Mo2As3 [P21/m, no. 11] by PET-MAD-S 1.6 (machine-learned potential) => E_f -0.23 eV atom⁻¹